{"formula": "Co2IrSn", "sg": "P3m1", "xc": "DFT (r2SCAN)", "formation energy [eV atom⁻¹]": -0.08}
{"formula": "RuWO4N", "sg": "C2", "xc": "r²SCAN+rVV10", "formation energy [eV atom⁻¹]": -1.60}
{"formula": "Mo2OF4 (111) surface", "sg": "Cc", "xc": "r²SCAN+U", "remark": "may be polar", "surface formation energy [J/m²]": 1.06}
{"formula": "Mo4Co4Si7", "sg": "I4/mmm", "xc": "DFT (r2SCAN)", "formation energy [eV atom⁻¹]": -0.43}